DFT results

According to r2SCAN+rVV10, the reaction Si-H + H2O → Si-OH + H2 of one molecule with one Si-H bond in hydrogenated amorphous silicon carbonitride (SiCN:H) with 39% H (modelled as Si36N22C28H54) (at one 1.49 Å bond picked as typical, with the attacked Si bonded to 1 H, 1 N and 2 C, and the leaving H to 1 Si) (remark: this method missed its lab check on reaction energies; the glass is a bond-switching model) has a free energy of reaction (each gas at 1 bar, with the by-product removed to the gas, 25 °C) of -1.00 eV, a free energy of reaction (each gas at 1 bar, with the by-product removed to the gas, 400 °C) of -0.86 eV and a free energy of reaction (each gas at 1 bar, with the by-product removed to the gas, 900 °C) of -0.71 eV.